First-principles data

Within PW91, orthorhombic TiHfSi4 [F222, orthorhombic] is found to have an average DOS within approximately ±0.2 eV of the Fermi level of 0.348 states/eV per atom. Within PET-OMat-S (machine-learned potential), tetragonal NaBiHf2O6 [I-42m, tetragonal] is found to have a lowest optical-branch frequency at the BZ center (negative for an imaginary mode) of -161.3 cm^-1. orthorhombic Sc2InN3 [Immm, orthorhombic] was studied in WC, where its calculated E_gap equals 1.1 eV. trigonal Sn3S5Se [P3m1, trigonal] (at 1 GPa) was studied in r2SCAN+rVV10, where its me* equals 0.38 m₀. Within DFT (PBEsol), monoclinic InGaPSb [Pm, monoclinic] is found to have a formation enthalpy of -0.1 eV atom⁻¹. trigonal bismuth scandium oxide [P3m1, trigonal] (with the lattice vectors of LuScO3) was studied in DFT (PBE), where its incompressibility equals 224 GPa. Within DFT (PBEsol), tetragonal Al2AsSb [P-4m2, tetragonal] (under uniaxial strain of +1% in the [110] direction) (remark: without LO-TO splitting) is found to have a highest optical phonon frequency at Γ of 354 cm^-1. trigonal AuSbPCl [P3m1, trigonal] was studied in SCAN (remark: doubtful: it includes the strain energy of another functional's geometry), where its formation enthalpy equals 0.0 eV atom⁻¹.